compound	system	theory	remark	reaction threshold energy from thermochemistry at 0 K [eV]
the gas-phase dissociative ionization e⁻ + Ge(NCO)4 → Ge(NCO)3 + NCO⁺ + 2 e⁻	-	PBE0-D3(BJ)//ωB97X-D3(BJ)	not checked against measurements	15.73
the gas-phase dissociative electron attachment e⁻ + As(OEt)3 → As(OEt)2⁻ + OEt	-	r²SCAN-D4//ωB97X-D3(BJ)	not checked against measurements; a structure keeps a stray imaginary mode	2.18
gas-phase electron-impact dissociative ionization BeCl + e⁻ → Be⁺ + Cl + 2e⁻	-	PBE0-D3(BJ)//ωB97X-D3(BJ)	not checked against measurements	13.12
ClF4⁻ formation by electron attachment to gas-phase ClF5 with loss of a neutral fluorine atom	-	B2GP-PLYP-D3(BJ)//ωB97X-D3(BJ)	not checked against measurements	-3.92
gas-phase electron-impact dissociative ionization ZnBr2 + e⁻ → Br⁺ + ZnBr + 2e⁻	-	r²SCAN-D4//ωB97X-D3(BJ)	not checked against measurements	15.64
the gas-phase dissociative electron attachment e⁻ + MoSF4 → MoSF3 + F⁻	-	B2GP-PLYP-D3(BJ)//ωB97X-D3(BJ)	not checked against measurements	1.24
gas-phase dissociative electron attachment e⁻ + TiCl2(NMe2)2 → TiCl(NMe2)2⁻ + Cl	-	r²SCAN-D4//ωB97X-D3(BJ)	not checked against measurements; a ground state's spin is unsure	4.27
gas-phase dissociative electron attachment e⁻ + CF3OCF=CF2 → CF3O⁻ + C2F3	parent molecule: perfluoro(methyl vinyl ether)	r²SCAN-D4//ωB97X-D3(BJ)	not checked against measurements	0.11
gas-phase ion-pair formation e⁻ + SiMe(OMe)3 → SiMe(OMe)2⁺ + OCH3⁻ + e⁻	-	r²SCAN-D4//ωB97X-D3(BJ)	not checked against measurements	9.57
gas-phase DEA reaction TaCl(OH) + e⁻ → Ta(OH) + Cl⁻	-	PBE0-D3(BJ)//ωB97X-D3(BJ)	not checked against measurements; a ground state's spin is unsure	1.81
gas-phase dissociative ionization e⁻ + IrCp(CO)(N2) → Ir(CO)(N2) + Cp⁺ + 2 e⁻	-	ωB97M-V//ωB97X-D3(BJ)	not checked against measurements	11.70
the gas-phase dissociative electron attachment e⁻ + BMeI → BMe + I⁻	-	PBE0-D3(BJ)//ωB97X-D3(BJ)	not checked against measurements	-0.16
gas-phase dissociative electron attachment e⁻ + TeEtCl → TeCl⁻ + C2H5	-	ωB97M-V//ωB97X-D3(BJ)	not checked against measurements	-0.15
the gas-phase dissociative ionization e⁻ + InBr2 → InBr⁺ + Br + 2 e⁻	-	ωB97M-V//ωB97X-D3(BJ)	not checked against measurements	10.60
gas-phase electron-impact dissociative ionization SnI4 + e⁻ → I⁺ + SnI3 + 2e⁻	-	r²SCAN-D4//ωB97X-D3(BJ)	not checked against measurements	12.54
the gas-phase dissociative electron attachment e⁻ + MoCpBr → MoCp + Br⁻	-	CCSD(T)//ωB97X-D3(BJ)	not checked against measurements	1.53
MgBr⁻ formation through loss of neutral NH2 in DEA to gaseous MgBr(NH2)	-	CCSD(T)//ωB97X-D3(BJ)	not checked against measurements	1.90
gas-phase dissociative electron attachment e⁻ + GaMe2(OSiMe3) → GaMe(OSiMe3) + CH3⁻	-	r²SCAN-D4//ωB97X-D3(BJ)	not checked against measurements	3.04
gas-phase dissociative electron attachment e⁻ + GeMe3(OAc) → GeMe2(OAc)⁻ + CH3	-	B2GP-PLYP-D3(BJ)//ωB97X-D3(BJ)	not checked against measurements	1.57
gas-phase dissociative ionization e⁻ + MoCl4(OiPr) → MoCl4 + OiPr⁺ (rearranged) + 2 e⁻	-	r²SCAN-D4//ωB97X-D3(BJ)	not checked against measurements	8.15
gas-phase dissociative ionization e⁻ + GaH2(NHtBu) → GaH2 + NHtBu⁺ (rearranged) + 2 e⁻	-	B2GP-PLYP-D3(BJ)//ωB97X-D3(BJ)	not checked against measurements	8.72
electron-impact cracking of SnCl3(O2CH) gas to SnCl2(O2CH)⁺ + Cl + 2e⁻	-	r²SCAN-D4//ωB97X-D3(BJ)	not checked against measurements	11.47
electron-impact cracking of BeF2 gas to BeF⁺ + F + 2e⁻	-	B2GP-PLYP-D3(BJ)//ωB97X-D3(BJ)	not checked against measurements	16.19
electron-impact cracking of OsO2F gas to OsO2⁺ + F + 2e⁻	-	CCSD(T)//ωB97X-D3(BJ)	not checked against measurements; some of this molecule's thresholds have a large triples correction	14.82
electron-impact cracking of ReO2H gas to Re(O)H⁺ + O + 2e⁻	-	B2GP-PLYP-D3(BJ)//ωB97X-D3(BJ)	not checked against measurements; a ground state's spin is unsure	15.32
gas-phase dissociative ionization e⁻ + Sb(OMe) → Sb⁺ + OCH3 + 2 e⁻	-	CCSD(T)//ωB97X-D3(BJ)	not checked against measurements; an atom's spin-orbit lowering may be too small	11.16
the gas-phase ion-pair formation e⁻ + HfCl3(OCH2CF3) → HfCl2(OCH2CF3)⁺ (rearranged) + Cl⁻ + e⁻	-	r²SCAN-D4//ωB97X-D3(BJ)	not checked against measurements	8.33
gas-phase dissociative ionization e⁻ + SeCl(OiPr) → SeCl + OiPr⁺ (rearranged) + 2 e⁻	-	CCSD(T)//ωB97X-D3(BJ)	not checked against measurements	8.16
TiO⁻ formation through loss of neutral OH in DEA to gaseous TiO(OH)	-	PBE0-D3(BJ)//ωB97X-D3(BJ)	not checked against measurements	3.41
gas-phase dissociative electron attachment e⁻ + n-C5H12 → nPr + C2H5⁻	parent molecule: pentane	CCSD(T)//ωB97X-D3(BJ)	not checked against measurements	3.95
gas-phase ion-pair formation e⁻ + Ti(NMe2)2(OH)2 → Ti(NMe2)2(OH)⁺ + OH⁻ + e⁻	-	PBE0-D3(BJ)//ωB97X-D3(BJ)	not checked against measurements	9.10
gas-phase dissociative electron attachment e⁻ + AlMe(hfac) → Al(hfac)⁻ + CH3	hfac: hexafluoroacetylacetonato	B2GP-PLYP-D3(BJ)//ωB97X-D3(BJ)	not checked against measurements	0.76